Simulation summary

1. the reaction HfH(NH2)F* → HfHF* + NH2* on Hf/N-terminated HfN(100): RPBE//rev-vdW-DF2 (remark: this method puts whole depositions too far uphill) ΔE_r (each adsorbed species calculated separately) 0.78 eV
2. the reaction Rh(EtCp)(cod)* → Rh(cyclo[CH2CH2CHCHCH2CHCHCH])(EtCp)* + H* on Rh(111) precovered with 5.7 NH per nm², 1.57 nm² cell, cod: 1,5-cyclooctadiene: r2SCAN+rVV10//rev-vdW-DF2 (remark: the same calculation in rev-vdW-DF2 missed its lab check on clean surfaces' barriers; any barrier to entering the layer is left out; the slab's lower magnetic state isn't used) apparent activation energy relative to the gas-phase reactant -0.31 eV
3. Zr in place of one Si atom 2.5 Å below the Ni/Si-terminated NiSi(111) surface, axes b < a < c: rev-vdW-DF2 (remark: this method missed its lab check on pure metals; a whole plane shifted sideways, so it may depend on the slab's size) Zr_Si defect formation energy with chemical potentials from solid Zr and solid Si 0.24 eV, ΔE_seg (this site minus the equivalent site at 4.9 Å depth) -0.39 eV
4. amorphous InGaO_x (In/Ga = 1/1), O atom (bonded to 2 In and 1 Ga; 3.99 Å from the defect) at interstitial H (charge +1; as a hydroxyl; nearest metals In at 2.5 Å, Ga at 2.5 Å, Ga at 2.7 Å, Ga at 3.1 Å and Ga at 3.1 Å): r2SCAN (remark: such values missed their lab check; a learned potential made the glass; includes a lasting rearrangement of the glass) C_Q(¹⁷O) 5.71 MHz, quadrupole asymmetry parameter η 0.24
5. fluorine-terminated m-HfO2(-111) with a F surface density of 18.3 nm⁻², ligand transfer F* + Al(CH3)3 → CH3* + AlF(CH3)2, which hands CH3 to a top Hf atom (originally bonded to 5 F and 3 O; already with 2 CH3 in place of as many F), 1.31 nm² surface cell: rev-vdW-DF2//r2SCAN+rVV10 (remark: not checked against measurements; the starting surface has a lower form; the surface is metastable, as it has a lower form) adsorption energy before reaction (negative if bound) -0.66 eV
6. sapphire (aluminum oxide), point defect La_Al, net spin moment: 2 μB for charge +2, 1 μB for charge +1: r2SCAN + one-dimensional multiphonon theory with HSE06 coupling (remark: the carrier changes its orbital on the way; one charge would lose its carrier to a band; such values missed their lab check badly, and real capture can be far faster) direct non-radiative multiphonon capture cross-section for holes at 300 K, defect initially in charge state +1 9.3e-21 cm²
7. two-Hf-backed O dangling-bond trap near the amorphous HfO2/single-layer WS2 interface, at a depth of 1.5 Å in amorphous HfO2 from interface 2: r2SCAN+rVV10 (remark: one site in one model; one charge is only metastable; the same calculation in HSE06 missed its lab check) Fermi level at the 0/-1 charge-state crossover, relative to the monolayer WS2 VBM -0.15 eV
8. 4H-silicon carbide, S_C-V_C, on a hexagonal C lattice site and a quasi-cubic C lattice site, respectively, total spin moment 0 μB in the +2 charge state and 1 μB in the +1 charge state: DD-r2SCAN (remark: from an extrapolated curve; such barriers missed their lab check, and real ones can be far lower) electron capture barrier E_b (classical, CCD, initial charge state q = +2) 0.59 eV
9. reactant complex of the gas-phase protolysis TaH3Cp2 + HCl → TaH3CpCl + CpH, 2S+1 = 1: ωB97X-D3(BJ) tantalum–carbon distance for the bond that the reaction cleaves 2.38 Å, Ta-C MBO (bond broken on reaction) 2.06, hydrogen–chlorine distance for the bond that the reaction cleaves 1.32 Å, H-Cl MBO (bond broken on reaction) 0.85, tantalum–chlorine distance for the bond that the reaction forms 4.01 Å, Mayer bond order of the new Ta–Cl bond made by the reaction 0.07
10. reaction Co(iPr-amd)2(g) + 2 SiH4(g) → CoSi2(s) + 6 C2H4(g) + 4 HCN(g) + 7 H2(g), iPr-amd: N,N'-diisopropylacetamidinate: RPBE//rev-vdW-DF2 (remark: this method missed its lab check, putting depositions too far uphill) electronic energy of reaction 7.66 eV, reaction free energy ΔG(T = 200 °C, p_i = 1 bar for each gas) -3.75 eV, reaction free energy ΔG(T = 300 °C, p_i = 1 bar for each gas) -5.79 eV, reaction free energy ΔG(T = 400 °C, p_i = 1 bar for each gas) -7.83 eV
11. amorphous InZnO_x (In/Zn = 5/1), O atom (bonded to 4 In; 3.53 Å from the defect) at an O vacancy (charge +2; the missing O was bonded to 3 In; nearest metals In at 2.5 Å, In at 2.6 Å, In at 2.6 Å, In at 3.4 Å and In at 3.4 Å): r2SCAN (remark: not checked against measurements; a learned potential made the glass; without the cell's charged background, about 0.2 eV higher per unit of positive charge; with the core hole its sign may differ) O 1s XPS binding energy shift (initial-state approximation) referenced to the mean of all O sites in the defect-free film 0.47 eV, initial-state ΔBE(O 1s) vs. the same atom without the defect 0.21 eV
12. Ge (germanium) (Fd-3m, #227), F_i at the Lomer dislocation, Burgers vector 1/2⟨110⟩, line along ⟨110⟩, glide plane (001), core structure: 5/7 ring, one defect per 16.1 Å of line: dielectric-dependent r2SCAN hybrid on r2SCAN geometries (remark: the same calculation in r2SCAN missed its lab check in Si; an electronic state is unsure; the crystal between the cell's cores is strongly sheared) E_b to the dislocation (q = +1, E_b > 0 attractive) 1.13 eV
13. Ru(C2H4)F4 on the mixed aluminum/ruthenium-terminated RuAl (110) surface: RPBE//rev-vdW-DF2 (remark: the same calculation in rev-vdW-DF2 missed its lab check; some starts fell apart, so it may be short-lived) formation energy (reference phases: Ru(s), CH4(g), HF(g), H2(g)) 2.07 eV
14. amorphous Ga-Zn oxide (Ga:Zn = 1:1), O atom (bonded to 2 Ga and 1 Zn; 2.68 Å from the defect) at interstitial H (charge -1; as a hydroxyl; nearest metals Zn at 2.4 Å, Ga at 2.4 Å, Zn at 2.4 Å, Zn at 2.6 Å and Ga at 3.2 Å): r2SCAN (remark: such values missed their lab check; a learned potential made the glass; metals trap two of the electrons; includes a lasting rearrangement of the glass) C_Q(¹⁷O) 5.07 MHz, quadrupole asymmetry parameter η 0.39
15. β-gallium(III) oxide (C2/m, #12), Zr_Ga-O_i, charge +1, Ga position with CN 6 and d(Ga–O) = 1.94–2.07 Å, plus O position with CN 3 and d(O–Ga) = 1.84–1.94 Å: r2SCAN (remark: such values missed their lab check) O 1s XPS binding energy shift from the pristine host (initial-state approximation, one atom 1.1 Å away from the defect center) 2.28 eV, O 1s XPS binding energy shift from the pristine host (initial-state approximation, one atom 1.5 Å away from the defect center) 2.68 eV, O 1s binding energy shift from the defect-free crystal in the initial-state approximation, for one atom 2.2 Å from the defect centre (lower value of 2 site types at this distance) 0.34 eV, initial-state O 1s core-level binding energy shift relative to the pristine crystal for an atom 2.2 Å from the defect center (higher value of 2 inequivalent site types at that distance) 0.59 eV, O 1s XPS binding energy shift from the pristine host (initial-state approximation, one atom 2.6 Å away from the defect center) 0.41 eV, O 1s XPS binding energy shift from the pristine host (initial-state approximation, one atom 2.7 Å away from the defect center) 0.49 eV
16. luzonite-type AlAs4Ga3, point defect Li_Al, ordered phase of the alloy: DD-RSH-CAM (remark: a further charge may be stable) most positive stable charge state 0.00 e, lowest thermodynamically stable charge state -2 e
17. an In vacancy near the interface of Al2O3 on In0.5Ga0.5As(110), 2.6 Å into the In0.5Ga0.5As from interface 2, the lower (110) face of In0.5Ga0.5As against Al2O3, at a site bonded to 4 As: TASK (remark: one site in one model; one charge is only metastable; includes a wider rearrangement of the stack; the defect moves or rebonds away from this site; not converged with the cell's size; an unsure charge correction; the same calculation in HSE06 missed its lab check) 0/-1 trap level above the In0.5Ga0.5As valence band edge -1.78 eV
18. O vacancy in the interfacial region between an amorphous Al2O3 film and the ZnO(11-20) substrate, 0.8 Å into the amorphous Al2O3 from interface 2, at a site bonded to 2 Al + 1 Zn, Fermi level at the VBM of ZnO, against O2 molecules: HISS (remark: one site in one model; not converged with the cell's size; not checked against measurements) formation energy of the defect with charge q = +1 3.35 eV, formation energy of the defect with charge q = 0 6.30 eV
19. monoclinic zirconium dioxide (P21/c, #14), point defect Te_O, charge -1, spin 1/2, on the O site with 3 Zr at a mean 2.09 Å, about C1 symmetry, nucleus: Zr with 7 O at 2.04 to 2.30 Å, 3.07 Å from the atom with the most spin: DD-PBE0 on HSE06 geometries (remark: hardly checked against measurements for such a metal; much of the isotropic part may be the PAW potential's error; the isotropic part is numerically unsure by about 3 MHz; the orbital term is left out, and may be large; the isotropic part lacks core polarization) ⁹¹Zr Fermi contact term A_iso 34.2 MHz
20. otherwise clean GaAs(001)-β2(2×4) surface, reaction H2(g) + CH3* → H* + CH4(g) (exchange with a surface group; the molecule's H atom bonds to the surface group's C atom, and the rest of the molecule stays on the surface) at a surface Ga atom at the trench's edge, As-H at a neighbouring site, 2.55 nm² periodic surface cell: transition-state theory on r2SCAN+rVV10 (remark: not checked against measurements) log₁₀ of the rate of crossing the barrier from the gas, per free site, in s⁻¹, at p = 1 Torr and T = 400 °C -7.0, log₁₀ of the rate of crossing the barrier from the gas, per free site, in s⁻¹, at p = 1 Torr and T = 550 °C -5.1, log₁₀ of the rate of crossing the barrier from the gas, per free site, in s⁻¹, at p = 1 Torr and T = 700 °C -3.8
21. interstitial hydrogen near the interface of amorphous SiO2 on (-201) β-Ga2O3, 1.5 Å deep in the amorphous SiO2 measured from interface #2, number of bonds: 1 to O for charge +1 e, 1 to Ga for charge -1 e: TASK (remark: one site in one model; a metastable level in HSE06; the H stays a proton, with its electrons on the stack's own atoms; the same calculation in HSE06 missed its lab check) charge transition level (CTL) +1/0 with the β-Ga2O3 VBM set to zero 3.86 eV, charge transition level (CTL) 0/-1 with the β-Ga2O3 VBM set to zero 1.93 eV
22. gaseous ReO2F2, name: difluorodioxorhenium: G0W0@ωB97X-D3(BJ)//ωB97X-D3(BJ) (remark: not checked against measurements) E_B of occupied level 7 (numbered from the HOMO, degenerate levels grouped) 15.7 eV, E_B of occupied level 8 (numbered from the HOMO, degenerate levels grouped) 16.1 eV, E_B of occupied level 9 (numbered from the HOMO, degenerate levels grouped) 16.2 eV, E_B of occupied level 10 (numbered from the HOMO, degenerate levels grouped) 16.7 eV, E_B of occupied level 11 (numbered from the HOMO, degenerate levels grouped) 16.8 eV, E_B of occupied level 12 (numbered from the HOMO, degenerate levels grouped) 17.3 eV
23. amorphous In-Ga-Zn oxide (In:Ga:Zn = 2:1:2), interstitial H (charge +1): r2SCAN (remark: not checked against measurements; a learned potential made the glass; without the cell's charged background, about 0.2 eV higher per unit of positive charge; with the core hole its sign may differ; some sites aren't minima in HSE06; some sites include a lasting rearrangement of the glass) initial-state O 1s BE shift (avg. over non-OH O within 4 Å of the defect vs. same atoms without it, avg. of 28 sites) 0.08 eV, minimum over 28 defect sites of the mean initial-state O 1s core-level binding-energy shift of non-hydroxyl O atoms within 4 Å of the defect, relative to the same atoms without the defect -0.14 eV, initial-state ΔE_B(O 1s) (mean for non-hydroxyl O within 4 Å of the defect, referenced to the same atoms in the defect-free cell, highest of 28 sites) 0.22 eV
24. product-side complex in the gas-phase protolytic ligand exchange InF3 + HBr → InBrF2 + HF, 2S+1 = 1: r2SCAN-D4//ωB97X-D3(BJ) (remark: not checked against measurements) ΔH_298 with respect to the isolated reactants -141.5 kJ/mol